Simulation summary

[rev-vdW-DF2] Mg2Ge2Se3Te3 [Cm]: E_f = -0.40 eV per atom
[LDA] KNa4Cl5 [Immm]: E_f = -1.98 eV per atom
[AM05] Hf2ZrMoN2 [Amm2]: E_f = -1.20 eV per atom
[r2SCAN] MgIr2O6 [Cmmm]: E_f = -1.32 eV per atom
[vdW-DF] Hg3Cu7 [C2/m, #12] (remark: doubtful: it includes the strain energy of another functional's geometry): E_f = 0.00 eV per atom
[r2SCAN] MnNi5Ga4 [P4/mmm, #123] (remark: doubtful: it includes the strain energy of another functional's geometry): E_f = -0.35 eV per atom
[RPA@r2SCAN] Li5PO5 [C2/m]: E_f = -2.17 eV per atom
[LDA] Sn2ZnO2Cl2 [C2/m, #12] (remark: doubtful: it includes the strain energy of another functional's geometry): E_f = -1.45 eV per atom
[HSE06] Li2Al [Cmcm, #63]: E_f = -0.11 eV per atom
[PBEsol] Ta2Ni7 [C2/m, #12]: E_f = -0.33 eV per atom
[LDA] LiGa3 [Cmmm, #65] (remark: doubtful: it includes the strain energy of another functional's geometry): E_f = -0.16 eV per atom
[rev-vdW-DF2] K2PbBr4 [C2/m, #12] (remark: doubtful: it includes the strain energy of another functional's geometry): E_f = -1.60 eV per atom
[LDA] Al2B2P3Sb [P3m1, #156]: E_f = -0.08 eV per atom
[N12] CrMn3S6 [R-3] (remark: doubtful: it includes the strain energy of another functional's geometry): E_f = -0.56 eV per atom
[optB88-vdW] WSe3 [Pm-3m] (remark: doubtful: it includes the strain energy of another functional's geometry): E_f = 0.25 eV per atom
[WC] ScBiS3 [P-1, #2], P-1-type order, 58% pairs of dissimilar atoms (remark: doubtful: it includes the strain energy of another functional's geometry): E_f = -1.20 eV per atom